We ran r²SCAN with spin-orbit coupling on ZnGeAs2 (Pbam) and found that its r2SCAN+SOC band gap is 0.02 eV.